Calculated properties

In the lab, KHF2 (I4/mcm) shows a refractive index of 1.342 (single crystal, at 589 nm, along c). When KHF2 [I4/mcm] is calculated with LDA, the lowest q = 0 optical phonon frequency ν_opt (minus sign if imaginary) is 102.3 cm⁻¹, the relative permittivity εr (electronic contribution, averaged over directions) is 2.027, the directionally averaged long-wavelength refractive index is 1.424 and the Δn (ne − no) is -0.021.